clean TiN(100), reaction HfCp2Me2 → C12H15Hf* + H* (by C-H scission, with the H going to the surface's N; HfCp2Me2 = bis(cyclopentadienyl)dimethylhafnium), slab cell with a surface area of 1.16 nm²
functional: r2SCAN+rVV10
newly formed H-N bond length in the product: 1.04 Å

non-crystalline Si3N4 with 4.3 surface NH2 and 4.3 surface NH per square nanometer, reaction AcOH → OAc* + H* (by O-H scission, opening one of the surface's Si-N bonds; AcOH = acetic acid), slab cell with a surface area of 1.16 nm²
functional: r2SCAN+rVV10
remark: its edge-sharing tetrahedra may be unusually reactive; one patch of a glass that a learned potential made; the slab has a lower form
newly formed H-N bond length in the product: 1.01 Å
newly formed O-Si bond length in the product: 1.72 Å